First-principles data

We ran r2SCAN on r2SCAN+rVV10 geometries on a C atom (bonded to 3 H and C; one of 4 alike) of intact adsorbed SiH3(NiPr2) on (110) surface of molybdenum with a 2×1 superstructure of oxygen in threefold hollows at half-monolayer coverage (surface coverage 0.89 nm⁻²) (remark: at best metastable, as a reacted form is lower) and found that its net Bader charge of the carbon atom in the ground state is 0.08 e and its range of initial-state C 1s core-level shifts among like atoms (max − min) is 0.25 eV.

We ran DFT-r2SCAN on an O atom (bonded to 2 In and 2 Zn; 3.22 Å from the defect) at an O vacancy holding two H (charge 0; as two H on metals; the missing O was bonded to 2 In, 1 Ga and 1 Zn; nearest metals Zn at 2.0 Å, Ga at 2.4 Å, In at 2.5 Å, In at 2.5 Å and Ga at 3.3 Å) in low-density amorphous InGaZnO4 (4.75 g/cm³) (remark: not checked against measurements; a learned potential made the glass; with the core hole its sign may differ) and found that its initial-state O 1s binding energy relative to the average for oxygen in the defect-free film is -0.20 eV and its O 1s binding energy shift without final-state effects, relative to the same atom in the absence of the defect is -0.01 eV.

When a surface Si atom (bonded to 3 O, and to O of the adsorbate; 0.9 Å below the adsorbate-free surface's top heavy atom) beside reacted H2O (split into OH (on Si) and H (on O)) on surface of dried amorphous SiO2, with exposed Si atoms under strain and 1.4 free OH per square nanometre (surface coverage 0.69 nm⁻²) is calculated with HSE06 ΔSCF on r2SCAN+rVV10 geometries (remark: its lab check passed, but had no case like this; one small patch, and a learned potential made the glass; the surface is metastable, as it has a lower form; other products may be lower), the Si 2p3/2 core-level binding energy (CLBE, from the surface's pre-adsorption vacuum level, aligned to one measured peak) is 109.06 eV and the XPS chemical shift of Si 2p3/2 from the substrate component is 0.21 eV.

When the reaction O-H* + ZnEt2 → O-ZnEt* + C2H6 (first ligand exchange) on hydroxylated HfO2 (monoclinic) (-111), 2.3 terminal + 2.3 bridging OH/nm^2 (1.31 nm² surface cell) is calculated with r2SCAN+rVV10, the Bader atomic charge Q(Zn) of the reacting atom in the transition-state structure is 1.02 e and the Bader atomic charge Q(C) of the reacting atom in the transition-state structure is -0.38 e.

We ran r2SCAN + T-matrix and Boltzmann transport on H on C's site in 3C-SiC (space group F-43m) (charge +1, H relaxed off the site, like an interstitial beside a vacancy, no free-carrier scattering, 1e20 defects/cm³) (remark: this method missed its lab check on dopants that give free carriers; the defect's scattering is probably a little low) and found that its average phonon-defect relaxation rate 1/τ at 2 THz, force-constant change only is 1.8 ns⁻¹, its average phonon-defect relaxation rate 1/τ at 3 THz, force-constant change only is 21 ns⁻¹, its average phonon-defect relaxation rate 1/τ at 4 THz, force-constant change only is 270 ns⁻¹, its average phonon-defect relaxation rate 1/τ at 6 THz, force-constant change only is 210 ns⁻¹, its average phonon-defect relaxation rate 1/τ at 8 THz, force-constant change only is 160 ns⁻¹ and its average phonon-defect relaxation rate 1/τ at 12 THz, force-constant change only is 110 ns⁻¹.

When a single rhodium adatom on the clean (100) surface of silicon with a p(2×2) buckled-dimer reconstruction (allowing chemical reaction with the surface) is calculated with HSE06+D3(BJ)//r2SCAN+rVV10 (remark: the same calculation in r2SCAN+rVV10 missed its lab check; an atom lies within the surface; it reacts with the surface, and a lower structure may well be missing; the program warned about an electronic state), the energy gain on adsorption of an isolated atom, E(slab) + E(free atom) − E(adatom/slab) is 4.78 eV.

We ran HSE06-D3//r2SCAN+rVV10 on adsorbed F2 on the hydroxylated (-111) surface of monoclinic ZrO2, with 4.5 bridging OH groups per nm² (coverage 0.75 per nm², reacted: split into 2 × F (on Zr), 1 F-F bond opened) (remark: not checked against measurements) and found that its reactive adsorption energy from the gas (negative if exothermic) is -4.40 eV.

We ran r2SCAN ΔSCF on r2SCAN+rVV10 geometries on an N atom (bonded to 2 C and Ti) of intact adsorbed Ti(NMe2)4 on clean (0001) surface of ruthenium (surface coverage 0.99 nm⁻²) (remark: not checked against measurements) and found that its initial-state part of the N 1s shift (relative to N bonded to 2 C and Ti in gaseous Ti(NMe2)4, after adding the adsorbate-free surface's work function) is 1.78 eV.